With r2SCAN+U, we obtain for Sr₆YFe(BO₃)₆ in R3̄ (calculated at 600 K) a κ_L of 1.2 W/(m K), a phonon thermal conductivity of the isotopically pure crystal of 1.2 W/(m K), a lattice thermal conductivity at a grain size of 100 nm of 1.2 W/(m K), a phononic thermal diffusivity of 0.42 mm²/s, a constant-volume heat capacity of 2.91 MJ/(m³ K) and an anharmonic linewidth/frequency (heat-capacity-weighted, %) of 6.0.
With DFT-r2SCAN, we obtain for Cu₃TeS₃Cl in R3m a specific heat at constant volume at 298 K of 0.413 J/(g K).
Calculations on Mg₂ZnMoO₆ in R3 with DFT-r2SCAN yield a largest linear electro-optic coefficient of 20.7 pm/V, a max. electro-optic FOM (n³r) of 157 pm/V and a largest electro-optic n³r normalised to the permittivity along the field of 9.06 pm/V.
With DFT-r2SCAN, we obtain for Sc₄Ti₃O₁₂ in P1 an E_above_hull of 16 meV per atom, a cohesive energy of 6.98 eV atom⁻¹ and a ρ of 4.21 g/cm^3.
With HSE06+SOC, we obtain for electrons as charge carriers in C₄H₈Li₂O₈ in P1̄ a Seebeck coefficient at 900 K and a carrier concentration of 1e+18 cm⁻³ of -741 μV/K, a Seebeck coefficient at 900 K and a carrier concentration of 1e+19 cm⁻³ of -542 μV/K, a Seebeck coefficient at 900 K and a carrier concentration of 1e+20 cm⁻³ of -343 μV/K and a Seebeck coefficient at 900 K and a carrier concentration of 1e+21 cm⁻³ of -138 μV/K.
Calculations on electrons as charge carriers in CaAgAs in P6̄2m with HSE06+SOC yield a Seebeck coefficient at 600 K and a carrier concentration of 1e+18 cm⁻³ of -1 μV/K, a Seebeck coefficient at 600 K and a carrier concentration of 1e+19 cm⁻³ of -85 μV/K and a Seebeck coefficient at 600 K and a carrier concentration of 1e+20 cm⁻³ of -41 μV/K.
With DFT-r2SCAN, we obtain for Li2B4O7 in I41cd an rms displacement of Li along c at 298 K of 0.141 Å, a square root of the mean-square displacement (MSD) of Li along an axis normal to c at 298 K of 0.125 Å, an rms displacement of B along c at 298 K of 0.087 Å, a square root of the mean-square displacement (MSD) of B along an axis normal to c at 298 K of 0.075 Å, an rms displacement of O along c at 298 K of 0.101 Å and a square root of the mean-square displacement (MSD) of O along an axis normal to c at 298 K of 0.082 Å.
With r2SCAN+SOC, we obtain for holes in HfZr2N4 in Cmcm (remark: The undoped crystal's own electrons and holes change the coefficient by 10 μV/K or more up to 10¹⁸ per cm³ at 300 K, up to 10¹⁹ at 600 K and up to 10²⁰ at 900 K, and the second set's often at heavier doping and lower temperature too. Those values, of which some even have their sign reversed, hang on the gap, and on giving electrons and holes the same relaxation time. r2SCAN usually makes a gap too narrow. HSE06 gives these bands a gap of 0.71 eV) a maximum PF/τ at room temperature of 8.0 ×10¹⁰ W/(m K² s), a maximum PF/τ at 600 K of 21 ×10¹⁰ W/(m K² s) and a maximum PF/τ at 900 K of 38 ×10¹⁰ W/(m K² s).
Calculations on La₂O₂(O₂) in Immm with DFT-r2SCAN yield a mean La on-site force constant of 212 N/m and a mean O on-site force constant of 149 N/m.
With DFT-r2SCAN, we obtain for Zr4BN3 in Pm-3m a superconducting pairing gap of 0.81 meV, a relative width of the superconducting gap distribution of 62 %, a superconducting London penetration depth of 47 nm, a ξ of 110 nm, a phonon-enhanced Sommerfeld coefficient of 8.9 mJ/(K² mol of formula units) and a DOS at E_F summed over both spin channels of 0.29 per eV per atom.
Calculations on electrons as charge carriers in Cs₂GeSe₄ in C2/m with HSE06+SOC yield a Seebeck coefficient at room temperature and a carrier concentration of 1e+18 cm⁻³ of -580 μV/K, a Seebeck coefficient at room temperature and a carrier concentration of 1e+19 cm⁻³ of -382 μV/K, a Seebeck coefficient at room temperature and a carrier concentration of 1e+20 cm⁻³ of -189 μV/K and a Seebeck coefficient at room temperature and a carrier concentration of 1e+21 cm⁻³ of -23 μV/K.
With DFT-r2SCAN, we obtain for Mg₈Pt₄B in Fd3̄m an rms atomic displacement of magnesium per Cartesian direction at 0 K of 0.060 Å, an rms atomic displacement of platinum per Cartesian direction at 0 K of 0.034 Å and an rms atomic displacement of boron per Cartesian direction at 0 K of 0.063 Å.
Calculations on triclinic ruthenium tetraphosphide with DFT-r2SCAN (remark: without LO-TO splitting) yield a top zone-centre optical mode of 529 1/cm.
Calculations on Mg₄TiN₄ in P1̄ (calculated at 600 K) with DFT-r2SCAN yield a median free path ℓ of the phonons that carry heat of 19 nm, a κ-weighted median phonon speed of 4.9 km s⁻¹ and a median heat-carrier lifetime of 3.5 ps.
With HSE06+SOC, we obtain for electrons as charge carriers in indium(I) iodide (InI) in Cmcm a Seebeck coefficient at 900 K and a carrier concentration of 1e+18 cm⁻³ of -532 μV/K, a Seebeck coefficient at 900 K and a carrier concentration of 1e+19 cm⁻³ of -337 μV/K, a Seebeck coefficient at 900 K and a carrier concentration of 1e+20 cm⁻³ of -171 μV/K and a Seebeck coefficient at 900 K and a carrier concentration of 1e+21 cm⁻³ of -99 μV/K.
With HSE06+SOC, we obtain for hole transport in platinum(II) sulfate (PtSO₄) in P4₂/m a maximum PF/τ at room temperature of 13 ×10¹⁰ W/(m K² s), a maximum PF/τ at 600 K of 22 ×10¹⁰ W/(m K² s) and a maximum PF/τ at 900 K of 23 ×10¹⁰ W/(m K² s).
With r2SCAN+rVV10 and r2SCAN, we obtain for ordered AgInSe₁.₅S₀.₅ in C2 an orientationally averaged clamped-ion permittivity of 7.71.
With DFT-r2SCAN, we obtain for CuZn(SO₄)₂ in P2₁/c (calculated at 300 K) a κ_ph ∥ a of 2.4 W/(m K), a b-axis lattice thermal conductivity of 2.9 W/(m K) and a lattice part of the thermal conductivity along c of 2.7 W/(m K).
Calculations on CuZn2AlTe4 in I-42m (at 300 K) with r2SCAN+rVV10 yield a κ_L along a in a single 100 nm grain of 4.9 W/(m K), a lattice contribution to the thermal conductivity along b within one grain of size 100 nm of 4.9 W/(m K) and an intragrain lattice thermal conductivity along c for a grain size of 100 nm of 4.3 W/(m K).
Calculations on YbCdGe in P6̄2m with r2SCAN+SOC (remark: The undoped crystal's own electrons and holes change the coefficient by 10 μV/K or more up to 10²¹ per cm³ at 300 K, up to 10²¹ at 600 K and up to 10²¹ at 900 K, and the second set's often at heavier doping and lower temperature too. Those values, of which some even have their sign reversed, hang on the overlap, and on giving electrons and holes the same relaxation time. r2SCAN can close a real gap) yield an undoped conductivity σ divided by scattering time τ at room temperature of 17 ×10¹⁸ per Ω m s, an undoped conductivity σ divided by scattering time τ at 600 K of 53 ×10¹⁸ per Ω m s and an undoped conductivity σ divided by scattering time τ at 900 K of 86 ×10¹⁸ per Ω m s.
With DFT-r2SCAN, we obtain for MgPt₃O₆ in Cmmm a phonon free energy F_ph(50 K) of 75 meV per atom, a phonon free energy F_ph(100 K) of 73 meV per atom, a phonon free energy F_ph(200 K) of 66 meV per atom, a phonon free energy F_ph(298 K) of 51 meV per atom, a phonon free energy F_ph(600 K) of -27 meV per atom and a phonon free energy F_ph(1000 K) of -185 meV per atom.
Calculations on holes in CaAlSiN3 in P21 with HSE06+SOC yield a Seebeck coefficient at room temperature and a carrier concentration of 1e+18 cm⁻³ of 643 μV/K, a Seebeck coefficient at room temperature and a carrier concentration of 1e+19 cm⁻³ of 445 μV/K, a Seebeck coefficient at room temperature and a carrier concentration of 1e+20 cm⁻³ of 251 μV/K and a Seebeck coefficient at room temperature and a carrier concentration of 1e+21 cm⁻³ of 86 μV/K.
Calculations on cadmium phosphite (CdHPO₃) in R3̄ (calculated at 300 K) with DFT-r2SCAN yield a κ_L of 1.9 W/(m K), a phonon thermal conductivity of the isotopically pure crystal of 1.9 W/(m K), a lattice thermal conductivity at a grain size of 100 nm of 1.5 W/(m K), a phononic thermal diffusivity of 0.93 mm²/s, a constant-volume heat capacity of 2.07 MJ/(m³ K) and an anharmonic linewidth/frequency (heat-capacity-weighted, %) of 3.4.
With r2SCAN+rVV10 and r2SCAN, we obtain for ordered Mg₀.₇₅Cd₀.₂₅Se in P4̄3m a stiffness coefficient c11 of 63.6 GPa, a stiffness coefficient c12 of 45.5 GPa and a stiffness coefficient c44 of 24.3 GPa.
Calculations on CsYbCl₃ in Pm3̄m with r2SCAN+rVV10 yield a minimum ytterbium–chlorine bond distance d_min of 2.68 Å and a minimum cesium–chlorine bond distance d_min of 3.79 Å.
With DFT-r2SCAN, we obtain for ordered Ba₁.₅Sr₀.₅NF in Cm a stiffness coefficient c46 of -4.3 GPa.
With DFT-r2SCAN, we obtain for CdZn7Se8 in F-43m (remark: signs depend on the cell's orientation) a piezoelectric coefficient d14 of -0.7 pC/N.
With DFT-r2SCAN, we obtain for K2Sb(CO3)(PO4) in P21/m a mean K on-site force constant of 47 N/m, a mean Sb on-site force constant of 260 N/m, a mean C on-site force constant of 897 N/m, a mean P on-site force constant of 970 N/m and a mean O on-site force constant of 346 N/m.
With DFT-r2SCAN, we obtain for HfRuIrGa in F4̄3m a phonon band center of 160 1/cm, a Debye temperature from the first moment of the phonon density of states of 308 K, a largest phonon DOS gap of 0 1/cm, a zero-point vibrational energy (ZPVE) of 29.8 meV per atom and a specific heat at constant volume at 298 K of 0.175 J/(g K).
With DFT-HSE06, we obtain for the Se 3d5/2 XPS peak of ordered RuSe₀.₅S₁.₅ in P2₁ a BE relative to the VBM of 53.30 eV.
With HSE06+SOC, we obtain for electrons as charge carriers in ordered Sn₀.₅Ge₀.₅PO₄ in C2/m a Seebeck coefficient at 900 K and a carrier concentration of 1e+18 cm⁻³ of -747 μV/K, a Seebeck coefficient at 900 K and a carrier concentration of 1e+19 cm⁻³ of -549 μV/K, a Seebeck coefficient at 900 K and a carrier concentration of 1e+20 cm⁻³ of -355 μV/K and a Seebeck coefficient at 900 K and a carrier concentration of 1e+21 cm⁻³ of -174 μV/K.
Calculations on Ba₃Ge₂N₂ in P2₁/m with r2SCAN+rVV10 yield a mean Ba on-site force constant of 80 N/m, a mean Ge on-site force constant of 150 N/m and a mean N on-site force constant of 126 N/m.